crystal  space group  theory  result
Mg1 Rh2 Zn8  C2/m, #12  r²SCAN  formation energy -0.3 eV per atom
HgSb4S8  C2/c  r2SCAN+rVV10  band centre from the valence band top (filled shells, S 3p) -2.94 eV
Cu2 Ga1 S4 Zn1  I-42m, #121  r²SCAN  nearest neighbours (Cu–S) 2.28 Å; nearest neighbours (Ga–S) 2.29 Å; nearest neighbours (Zn–S) 2.33 Å
Ca2 Sn3 Sr1 Te6  C2/m, #12  r2SCAN+rVV10  bulk over shear modulus 1.68; longitudinal sound speed 3.75 km/s; transverse sound speed 2.16 km/s; mean sound speed 2.40 km/s; Debye temperature 222 K; minimum lattice thermal conductivity 0.43 W/(m K)
Au2 Bi1 Sr2  Cmmm, #65  r2SCAN+rVV10  nearest neighbours (Au–Au) 2.78 Å; nearest neighbours (Au–Bi) 3.09 Å; nearest neighbours (Sr–Au) 3.25 Å
SrPd3Rh4O12  Im-3  r²SCAN  bulk modulus 231 GPa
Mg1 Pd6 Sb2  P-62m, #189  r²SCAN  reflectance (450 nm) 49 %; reflectance (550 nm) 56 %; reflectance (633 nm) 64 %; reflectance (650 nm) 65 %
SrInPuCl6  P-31c  r2SCAN+rVV10  volume 33 Å³ per atom